## Ti5C4N [Immm], neutral nitrogen vacancy (V(N)), nitrogen-rich environment
r2SCAN results
defect formation energy: 2.87 eV

## CoSn2 [I4/mcm], neutral tin vacancy (V(Sn)), tin-rich environment
r2SCAN results
defect formation energy: 1.04 eV

## ordered Hg0.5Cd0.5Te [R3m], neutral cadmium vacancy (V(Cd)), cadmium-rich environment
r2SCAN+rVV10 results
defect formation energy: 2.15 eV

## ordered Mg0.5Cd0.5Te [R3m], neutral magnesium vacancy (V(Mg)), magnesium-rich environment
r2SCAN+rVV10 results
defect formation energy: 4.25 eV

## SrCu2O4 [I41/a], neutral copper vacancy (V(Cu)), copper-rich environment
r2SCAN results
defect formation energy: 4.52 eV

## LiNbO3-type MgSnO3, neutral tin vacancy (V(Sn)), tin-rich environment
r2SCAN results
defect formation energy: 11.07 eV

## Sr3MnN3 [P63/m], neutral nitrogen vacancy (V(N)), nitrogen-rich environment
r2SCAN results
defect formation energy: 2.69 eV

## BaTa4O6 [P4/mmm], neutral Ba vacancy, Ba-rich
r2SCAN results
defect formation energy: 3.36 eV

## Ag3Ga2AlSe6 [I-4], neutral selenium vacancy (V(Se)), Wyckoff site 8g, x = 0.22, y = 0.25, z = 0.79, selenium-rich environment
r2SCAN results
defect formation energy: 2.46 eV

## Sc2Ni [Fd-3m], neutral Ni vacancy, Ni-rich
r2SCAN results
defect formation energy: 1.07 eV

## BiTa3O9 [P21/m], neutral oxygen vacancy (V(O)), oxygen-rich environment, lattice site 4f at (x, y, z) = (0.27, 0.54, 0.47)
r2SCAN results
defect formation energy: 4.99 eV

## α-Zn2SiO4, neutral silicon vacancy (V(Si)), silicon-rich environment
r2SCAN results
defect formation energy: 13.68 eV

## Ca5Ir3O12 [P-62m], neutral oxygen vacancy (V(O)), oxygen-rich environment, lattice site 3f at (x, y, z) = (0.8, 0, 0)
r2SCAN results
defect formation energy: 3.52 eV

## ScMn6Ge6 [P6/mmm], neutral manganese vacancy (V(Mn)), manganese-rich environment
r2SCAN results
defect formation energy: 1.58 eV

## LaPt2Si2 [P4/nmm], neutral lanthanum vacancy (V(La)), lanthanum-rich environment
r2SCAN results
defect formation energy: 4.80 eV

## V5Ge3 [I4/mcm], neutral vanadium vacancy (Vac(V)), Wyckoff site 16k, x = 0.08, y = 0.23, z = 0, vanadium-rich growth
r2SCAN results
defect formation energy: 1.97 eV